{"formula": "Ca2Ag4F9", "sg": "C2/c", "xc": "DFT-HSE06", "calculated energy band gap [eV]": 0.1}
{"formula": "Cs₂Cd₃Br₈", "sg": "C2/m", "xc": "r2SCAN+rVV10", "enthalpy of formation [eV per atom]": -1.3}
{"formula": "Pd₈AgBi₂", "sg": "C2/m", "xc": "DFT-r2SCAN", "CIE L*": 82, "colour parameter a*": 1, "b* (CIELAB color)": 2, "CIE 1976 a,b chroma": 2}
{"formula": "PuIr₂Si₂", "sg": "P4/nmm", "xc": "DFT-r2SCAN", "bare plasma frequency ωpl [eV]": 2.45, "Fermi velocity vF (rms) [×10⁵ m/s]": 2.21, "resistivity–mean free path product (ρλ) [×10⁻¹⁶ Ω m²]": 19.9, "ħω_p,min [eV]": 1.71, "max. plasma freq. [eV]": 2.74, "electrical resistivity times electron mean free path (ρ·λ) for transport along the best axis [×10⁻¹⁶ Ω m²]": 16.2}